Simulation summary

Formula, Space group, Case, Method, Sr solution enthalpy [eV], Enthalpy of dissolution per Sr atom at saturation [eV], Misfit volume of Sr [Å3]
Zr3Ru4Ga, P4/mmm, dilute Sr impurity, DFT (r2SCAN), 2.13, 2.24, 14.3
Hf2Ti2N3, C2/m, dilute Sr impurity, DFT (r2SCAN), 2.57, 2.57, 8.8
HfZr3C4, Pm-3m, dilute Sr impurity, DFT (r2SCAN), 4.09, 4.38, 10.9